First-principles data

magnesium palladium oxide MgPdO3 (P63/mmc, No. 194) | PBEsol+DMFT | theoretical band-gap energy 2.52 eV
C17Fe5O16Pd (P-1, No. 2) | rVV10 | theoretical band-gap energy 1.52 eV
HNdS (P4/nmm, No. 129) | HSE06+SOC | theoretical band-gap energy 0.24 eV
hafnium telluride Hf3Te2 (I4/mmm, No. 139) | HSE06+D3(BJ) | theoretical band-gap energy 0.00 eV